First-principles data

Formula & Symmetry & System & Functional & Result \\
\hline
Ir3Ru3MoTa & P-6m2, #187 & - & PBEsol & min. optical phonon freq. at Γ (imag. as negative) 116.2 1/cm; e-ph resistivity at room temperature (I ∥ ab) 20.79 μΩ·cm; ρ$_{ph}$(300 K) along c 18.81 μΩ·cm; electron-phonon coupling parameter 0.397; electronic mean free path ℓ at room temperature 6.388 nm \\
Ga$_3$AlBSb$_5$ & R3m, No. 160 & - & PBEsol & min. optical phonon freq. at Γ (imag. as negative) 33.30 1/cm \\
CaMgAgY & F-43m & - & r2SCAN & min. optical phonon freq. at Γ (imag. as negative) 71.25 1/cm \\
Pb$_3$SnS$_2$Se$_2$ & Cmmm, No. 65 & at 2 GPa & optPBE-vdW & min. optical phonon freq. at Γ (imag. as negative) -57.19 1/cm \\
orthorhombic CN2Nb2W & Amm2 & +1.5% [010]/[001] shear strain & r2SCAN & min. optical phonon freq. at Γ (imag. as negative) 158.5 1/cm \\
ordered Hf$_{0.5}$Zr$_{1.5}$Au & P4mm, No. 99 & - & r2SCAN & min. optical phonon freq. at Γ (imag. as negative) 58.84 1/cm \\
Li$_2$BeSiTe$_4$ & I-4, No. 82 & - & HISS & min. optical phonon freq. at Γ (imag. as negative) 57.36 1/cm \\
La$_3$Sb$_2$Te & P-3m1, No. 164 & - & PBEsol & min. optical phonon freq. at Γ (imag. as negative) 71.60 1/cm \\
Ta$_2$Pt & I4/mmm, No. 139 & - & AM05 & min. optical phonon freq. at Γ (imag. as negative) 103.7 1/cm \\
K$_3$Cu$_3$Sb$_2$ & R-3m, No. 166 & - & LDA & min. optical phonon freq. at Γ (imag. as negative) -30.98 1/cm \\
Co$_2$N & Pnnm, No. 58 & [001], [100] shear strain component = +3.6% & PET-OMAD-S (machine-learned potential) & min. optical phonon freq. at Γ (imag. as negative) 119.8 1/cm \\
K$_2$HfI$_6$ & R-3, No. 148 & - & rVV10 & min. optical phonon freq. at Γ (imag. as negative) 13.52 1/cm \\